{"compound": "cubic ordered LaSb0.25As0.75", "space_group": "Pm-3m", "method": "PET-MAD-S 1.6 (machine-learned potential)", "shear modulus (Hill average) [GPa]": 39.99, "Young's modulus (Hill average) [GPa]": 97.29, "elastic constant C11 [GPa]": 141.3, "elastic constant C12 [GPa]": 15.06, "elastic constant C44 [GPa]": 29.21, "Poisson's ratio (Hill average)": 0.216}
{"compound": "monteponite (cadmium(II) oxide)", "method": "DFT (PBE)", "shear modulus (Hill average) [GPa]": 45.02, "Young's modulus (Hill average) [GPa]": 120.8, "elastic constant C11 [GPa]": 183.9, "elastic constant C12 [GPa]": 98.18, "elastic constant C44 [GPa]": 46.53, "Poisson's ratio (Hill average)": 0.341}
{"compound": "silicon", "method": "PET-MAD-S 1.6 (machine-learned potential)", "shear modulus (Hill average) [GPa]": 56.01, "Young's modulus (Hill average) [GPa]": 138.2, "elastic constant C11 [GPa]": 141.3, "elastic constant C12 [GPa]": 59.34, "elastic constant C44 [GPa]": 69.02, "Poisson's ratio (Hill average)": 0.234, "experiment": "shear modulus 65 GPa, Young's modulus 160 GPa (298 K), C11 166 GPa (single crystal, 300 K), C12 63.9 GPa (diamond, 300 K), C44 79 GPa (298 K), Poisson's ratio 0.23 (substrate, approximate)"}
{"compound": "Ga2AlP2As", "space_group": "P3m1", "method": "GFN1-xTB (tight binding)", "shear modulus (Hill average) [GPa]": 33.90, "Young's modulus (Hill average) [GPa]": 86.51, "elastic constant C11 [GPa]": 118.2, "elastic constant C12 [GPa]": 44.83, "elastic constant C13 [GPa]": 34.34, "elastic constant C33 [GPa]": 116.3}
{"compound": "monoclinic ZnMnSeTe", "space_group": "Pm", "method": "MACE-MPA-0 (machine-learned potential)", "shear modulus (Hill average) [GPa]": 23.34, "Young's modulus (Hill average) [GPa]": 61.71, "highest zone-centre vibration of the computed cell [cm⁻¹]": 167.8, "Poisson's ratio (Hill average)": 0.322, "longitudinal speed of sound in a polycrystal [km/s]": 3.793, "transverse speed of sound in a polycrystal [km/s]": 1.943}
{"compound": "half-Heusler TiCoAs", "method": "DFT (PBEsol)", "shear modulus (Hill average) [GPa]": 97.28, "Young's modulus (Hill average) [GPa]": 247.5, "elastic constant C11 [GPa]": 303.9, "elastic constant C12 [GPa]": 119.5, "elastic constant C44 [GPa]": 100.8}
{"compound": "hexagonal SrHfCu10", "space_group": "P6/mmm", "method": "DFT-LDA", "shear modulus (Hill average) [GPa]": 56.96, "Young's modulus (Hill average) [GPa]": 151.4, "elastic constant C11 [GPa]": 222.1, "elastic constant C12 [GPa]": 108.4, "elastic constant C13 [GPa]": 106.5, "elastic constant C33 [GPa]": 246.1}
{"compound": "rhombohedral ordered Cd0.5Zn0.5Se", "space_group": "R3m", "method": "DFT (PBEsol)", "shear modulus (Hill average) [GPa]": 20.21, "Young's modulus (Hill average) [GPa]": 54.22, "elastic constant C11 [GPa]": 86.62, "elastic constant C12 [GPa]": 41.38, "elastic constant C13 [GPa]": 38.97}
{"compound": "tetragonal Ba2GaTaO6", "space_group": "P4/mmm", "method": "PET-OMAD-S (machine-learned potential)", "shear modulus (Hill average) [GPa]": 97.03, "Young's modulus (Hill average) [GPa]": 240.2, "Poisson's ratio (Hill average)": 0.238, "longitudinal speed of sound in a polycrystal [km/s]": 5.999, "transverse speed of sound in a polycrystal [km/s]": 3.518, "elastic Debye temperature [K]": 491.8}
{"compound": "monoclinic TaNbMo4P6", "space_group": "Cm", "method": "PET-OMAD-S (machine-learned potential)", "shear modulus (Hill average) [GPa]": 109.3, "Young's modulus (Hill average) [GPa]": 278.5, "Poisson's ratio (Hill average)": 0.274, "longitudinal speed of sound in a polycrystal [km/s]": 6.612, "transverse speed of sound in a polycrystal [km/s]": 3.688, "elastic Debye temperature [K]": 501.1}
{"compound": "h-BN", "space_group": "P63/mmc", "system": "started as P63/mmc", "method": "GFN1-xTB (tight binding)", "shear modulus (Hill average) [GPa]": 79.68, "Young's modulus (Hill average) [GPa]": 197.6, "energy relative to the P-6m2 structure [meV/atom]": -0.34, "experiment": "Young's modulus 33.8 GPa (hexagonal, ceramic, 298 K, hot-pressed, perpendicular to pressing direction); BN (cubic, F-43m): shear modulus 405 GPa (polycrystal, 298 K, binderless sintered, grain size 2-12 um)"}
{"compound": "trigonal NbMo7N8", "space_group": "P3m1", "method": "MACE-MPA-0 (machine-learned potential)", "shear modulus (Hill average) [GPa]": 151.0, "Young's modulus (Hill average) [GPa]": 398.2, "elastic constant C11 [GPa]": 486.7, "elastic constant C12 [GPa]": 245.1, "elastic constant C13 [GPa]": 285.7, "elastic constant C33 [GPa]": 794.9}
{"compound": "monoclinic TaMoPt4Si6", "space_group": "Pm", "method": "MACE-MPA-0 (machine-learned potential)", "shear modulus (Hill average) [GPa]": 88.09, "Young's modulus (Hill average) [GPa]": 229.3}
{"compound": "face-centered cubic titanium", "method": "PET-OMat-S (machine-learned potential)", "shear modulus (Hill average) [GPa]": 34.21, "Young's modulus (Hill average) [GPa]": 90.47, "elastic constant C11 [GPa]": 115.5, "elastic constant C12 [GPa]": 69.55, "elastic constant C44 [GPa]": 44.69, "Poisson's ratio (Hill average)": 0.322, "experiment": "Ti (P63/mmc): shear modulus 45 GPa (298 K, annealed), Young's modulus 103 GPa (in compression); Ti (hcp, P63/mmc): Poisson's ratio 0.34"}
{"compound": "Ni5Te8", "space_group": "C2/m", "method": "PET-OMat-S (machine-learned potential)", "shear modulus (Hill average) [GPa]": 30.17, "Young's modulus (Hill average) [GPa]": 78.24}
{"compound": "rhombohedral Ru2NiCu", "space_group": "R3m", "method": "PET-OMat-S (machine-learned potential)", "shear modulus (Hill average) [GPa]": 99.78, "Young's modulus (Hill average) [GPa]": 258.6, "elastic constant C11 [GPa]": 389.6, "elastic constant C12 [GPa]": 146.2, "elastic constant C13 [GPa]": 119.3, "elastic constant C33 [GPa]": 357.5}
{"compound": "rhombohedral ZnHgSSe", "space_group": "R3m", "method": "PET-OMat-S (machine-learned potential)", "shear modulus (Hill average) [GPa]": 21.68, "Young's modulus (Hill average) [GPa]": 57.13, "elastic constant C11 [GPa]": 84.86, "elastic constant C12 [GPa]": 36.76, "elastic constant C13 [GPa]": 32.20, "elastic constant C33 [GPa]": 97.64}
{"compound": "monoclinic AgCu2Sn", "space_group": "Pm", "method": "PET-OMAD-S (machine-learned potential)", "shear modulus (Hill average) [GPa]": 32.84, "Young's modulus (Hill average) [GPa]": 89.24, "Poisson's ratio (Hill average)": 0.359, "longitudinal speed of sound in a polycrystal [km/s]": 3.946, "transverse speed of sound in a polycrystal [km/s]": 1.852, "elastic Debye temperature [K]": 249.8}
{"compound": "rhombohedral Mg2GeSiO6", "space_group": "R3", "method": "r2SCAN meta-GGA", "shear modulus (Hill average) [GPa]": 119.7, "Young's modulus (Hill average) [GPa]": 299.2, "elastic constant C11 [GPa]": 421.6, "elastic constant C12 [GPa]": 150.3, "elastic constant C13 [GPa]": 83.18}
{"compound": "rhombohedral MgGeSSe", "space_group": "R3m", "method": "DFT (PBE)", "shear modulus (Hill average) [GPa]": 29.81, "Young's modulus (Hill average) [GPa]": 76.00, "elastic constant C11 [GPa]": 105.8, "elastic constant C12 [GPa]": 37.85, "elastic constant C13 [GPa]": 33.30}
{"compound": "monoclinic Co4NiRuCu2", "space_group": "P2/m", "method": "PET-OMat-S (machine-learned potential)", "shear modulus (Hill average) [GPa]": 77.07, "Young's modulus (Hill average) [GPa]": 202.0, "Poisson's ratio (Hill average)": 0.310, "longitudinal speed of sound in a polycrystal [km/s]": 5.467, "transverse speed of sound in a polycrystal [km/s]": 2.867, "elastic Debye temperature [K]": 422.1}
{"compound": "monoclinic BaMgCd4Sb4", "space_group": "P2/m", "method": "DFT (PBE)", "shear modulus (Hill average) [GPa]": 11.95, "Young's modulus (Hill average) [GPa]": 32.37}
{"compound": "orthorhombic NbTiO4", "space_group": "Pmn21", "method": "PET-MAD-S 1.6 (machine-learned potential)", "shear modulus (Hill average) [GPa]": 88.25, "Young's modulus (Hill average) [GPa]": 233.5, "Poisson's ratio (Hill average)": 0.323, "longitudinal speed of sound in a polycrystal [km/s]": 8.119, "transverse speed of sound in a polycrystal [km/s]": 4.154, "elastic Debye temperature [K]": 621.4}
{"compound": "monoclinic Pb6S3SeTe2", "space_group": "C2/m", "method": "PET-MAD-S 1.6 (machine-learned potential)", "shear modulus (Hill average) [GPa]": 23.72, "Young's modulus (Hill average) [GPa]": 61.05, "Poisson's ratio (Hill average)": 0.287, "longitudinal speed of sound in a polycrystal [km/s]": 3.200, "transverse speed of sound in a polycrystal [km/s]": 1.750, "elastic Debye temperature [K]": 187.2}
{"compound": "monoclinic ordered InSb0.4As0.6", "space_group": "C2", "method": "PET-OMat-S+D3(BJ) (machine-learned potential)", "shear modulus (Hill average) [GPa]": 22.17, "Young's modulus (Hill average) [GPa]": 57.73, "Poisson's ratio (Hill average)": 0.302, "Vickers hardness (empirical estimate) [GPa]": 3.348, "longitudinal speed of sound in a polycrystal [km/s]": 3.742, "transverse speed of sound in a polycrystal [km/s]": 1.994}
{"compound": "SiO2", "space_group": "R32", "method": "PET-OMat-S (machine-learned potential)", "shear modulus (Hill average) [GPa]": 27.68, "Young's modulus (Hill average) [GPa]": 72.69, "elastic constant C11 [GPa]": 77.39, "elastic constant C12 [GPa]": 29.54, "elastic constant C13 [GPa]": 61.52, "elastic constant C33 [GPa]": 227.8, "experiment": "SiO2 (amorphous): shear modulus 30 GPa, Young's modulus 70 GPa (bulk)"}
{"compound": "monoclinic ordered Ge2.5Sn0.5N4", "space_group": "Pm", "method": "PET-OMAD-S (machine-learned potential)", "shear modulus (Hill average) [GPa]": 41.31, "Young's modulus (Hill average) [GPa]": 112.0}
{"compound": "orthorhombic TiWO5", "space_group": "Pmn21", "method": "MACE-MPA-0 (machine-learned potential)", "shear modulus (Hill average) [GPa]": 59.44, "Young's modulus (Hill average) [GPa]": 157.1, "Poisson's ratio (Hill average)": 0.321, "longitudinal speed of sound in a polycrystal [km/s]": 6.469, "transverse speed of sound in a polycrystal [km/s]": 3.320, "elastic Debye temperature [K]": 462.5}
{"compound": "orthorhombic Zr3GeO8", "space_group": "Pmmm", "method": "SevenNet-0 (machine-learned potential)", "shear modulus (Hill average) [GPa]": 79.57, "Young's modulus (Hill average) [GPa]": 209.8, "Poisson's ratio (Hill average)": 0.319, "longitudinal speed of sound in a polycrystal [km/s]": 7.546, "transverse speed of sound in a polycrystal [km/s]": 3.894, "elastic Debye temperature [K]": 559.2}
{"compound": "Al3As2Sb", "space_group": "I-4m2", "method": "MACE-MPA-0 (machine-learned potential)", "shear modulus (Hill average) [GPa]": 29.51, "Young's modulus (Hill average) [GPa]": 77.25, "elastic constant C11 [GPa]": 112.0, "elastic constant C12 [GPa]": 31.06, "elastic constant C13 [GPa]": 56.42, "elastic constant C33 [GPa]": 94.58}
{"compound": "tetragonal BaSrNb2O6", "space_group": "P4/mmm", "method": "DFT-LDA", "shear modulus (Hill average) [GPa]": 104.1, "Young's modulus (Hill average) [GPa]": 267.3, "elastic constant C11 [GPa]": 418.1, "elastic constant C12 [GPa]": 100.2, "elastic constant C13 [GPa]": 101.5, "elastic constant C33 [GPa]": 416.2}
{"compound": "cubic CoMo", "space_group": "Pm-3m", "method": "EAM (force field)", "remark": "not the ground state", "shear modulus (Hill average) [GPa]": 76.90, "Young's modulus (Hill average) [GPa]": 202.8, "elastic constant C11 [GPa]": 255.3, "elastic constant C12 [GPa]": 151.2, "elastic constant C44 [GPa]": 99.90, "Poisson's ratio (Hill average)": 0.318}